Simulation summary

Task: estimate the r2SCAN+rVV10 result for the band of the rock of NH2 bonded to Si (the higher in wavenumber of 2 such; one mode per cell) at the reacting site after the step N-H* + MoO2Cl2 → N-MoO2Cl* + HCl on dimerized Si(100)-(2×1) slab with one Si–NH$_2$ and one Si–H bond per dimer (all Si–NH$_2$ on the same side of the row) (1.2 nm² surface cell) (remark: not checked against measurements; this method's intensities are noisy on Si and Ge, and weak ones by twofold or more; the product may have lower forms).
Answer: out-of-plane IR intensity per cell 0.0 km/mol